Formula	Symmetry	System	Functional	Remark	Result
bixbyite In2O3	Ia-3	interstitial O, charge -1, spin 1/2, about C1 symmetry, nucleus: In with 6 O at 2.14 to 2.23 Å, 3.64 Å from the atom with the most spin	HSE	this charge is never the stable one	NQCC of ¹¹⁵In 149 MHz; EFG asymmetry parameter η 0.65; Voronoi atomic spin population ρ -0.001 electrons; l = 0 projected spin population in the atom's PAW sphere -0.002 electrons; site-projected net spin of p character (PAW sphere) -0.001 electrons; Nd↑ − Nd↓ in the atom's PAW sphere 0.001 electrons
ZnGaInO₄	P2/m	Fe-for-Ga substitution (Fe(Ga)), Ga and Zn ordered in rows, charge 0, spin 5/2, about Cs symmetry, nucleus: In with 6 O at 2.15 to 2.21 Å, 3.62 Å from the atom with the most spin, mean of 2 alike	r2SCAN on HSE06 geometries	-	NQCC of ¹¹⁵In 144 MHz; Voronoi atomic spin population ρ 0.003 electrons